Simulation summary

Task: estimate the rev-vdW-DF2 result for the SiI<sub>2</sub>CH<sub>3</sub>* fragmentation step giving CH<sub>3</sub>* + SiI<sub>2</sub>* on a Ti<sub>5</sub>Si<sub>3</sub>(0001) slab with an Si/Ti mixed termination (remark: this method missed its lab check; the program warned about an electronic state).
Answer: energy barrier for the surface reaction from the adsorbed initial state 1.55 eV

Q: What does r²SCAN+rVV10//rev-vdW-DF2 give for dissociation of adsorbed MoOBr<sub>3</sub> into MoOBr<sub>2</sub>* and Br* on Si-terminated Mo<sub>5</sub>Si<sub>3</sub>(110) (remark: the same calculation in rev-vdW-DF2 missed its lab check; the barrier may be too low, as DFT didn't follow the whole path)?
A: The energy barrier for the surface reaction from the adsorbed initial state is 0.25 eV.

Q: What does rev-vdW-DF2 give for Al(CH<sub>3</sub>CH(CH<sub>2</sub>)CH<sub>3</sub>)Cl* → Al(CH<sub>3</sub>CH(CH<sub>2</sub>)CH<sub>3</sub>)* + Cl* on Al-terminated Ni<sub>2</sub>Al<sub>3</sub>(10-11) (remark: this method missed its lab check)?
A: The energy barrier for the surface reaction from the adsorbed initial state is 0.04 eV.

Q: What does optB88-vdW//rev-vdW-DF2 give for cyclo[CH(SiCl<sub>3</sub>)CHCHCHCH]* → cyclo[CH(SiCl<sub>2</sub>)CHCHCHCH]* + Cl* on the Mo/Si-terminated tetragonal MoSi<sub>2</sub>(110) surface (remark: the same calculation in rev-vdW-DF2 missed its lab check; the barrier may be far too high, as the path may not begin at the reactant's lowest pose; DFT didn't follow the whole path; the saddle is mainly another motion than the bond's breaking)?
A: The energy barrier for the surface reaction from the adsorbed initial state is 0.49 eV and the apparent activation energy relative to the gas-phase reactant is -1.28 eV.